We ran DFT-r2SCAN on Sc3TiPt4 (I4/mmm, no. 139) and found that its volume-specific absorption cross-section σ_abs/V of a small sphere in H₂O (400–700 nm) is 28 μm²/μm³ and its volume-specific absorption cross-section σ_abs/V of a small sphere in H₂O (700–1350 nm) is 5.2 μm²/μm³.

When Ca2ScRuO6 (P2_1/c, no. 14) is calculated with DFT-r2SCAN, the electron effective mass is 1.00 m_0.